Computed values

monoclinic ordered Ge0.5Si0.5O2 (P2_1)
functional: PET-MAD-S 1.6 (machine-learned potential)
V/N: 15.4 A^3/atom